Computed values

When a-In-Zn-O (In:Zn = 1:3) containing an O_i defect (averaged over sites) is calculated with DD-PBE0 (remark: a learned potential made the glass; not checked against measurements; it may sooner change its charge at most sites; a lower hop is often missed), the lowest single-hop barrier (charge 0, the O-O bond passes to another pair of O) is 1.49 eV.
When oxygen vacancy in amorphous mixed In–Ti oxide, metal ratio In:Ti = 5:1 (averaged over sites) is calculated with HISS (remark: a learned potential made the glass; not checked against measurements), the lowest single-hop barrier (charge +2, the vacancy moves) is 0.58 eV.
We ran DFT-HSE06 on F on O's site in amorphous In-Ga oxide (In:Ga = 2:1) (mean over sites) (remark: a learned potential made the glass; not checked against measurements; a lower hop is often missed; one hop doesn't show how mobile it is; the sites that gave a value needn't be typical) and found that its lowest single-hop barrier (charge +1, F moves to another place) is 1.41 eV.
When a-Ga-Zn-O (Ga:Zn = 5:1) containing an O_i defect (averaged over sites) is calculated with DD-PBE0 (remark: a learned potential made the glass; not checked against measurements; it may sooner change its charge at most sites; a lower hop is often missed), the lowest single-hop barrier (charge 0, the O-O bond passes to another pair of O) is 1.53 eV.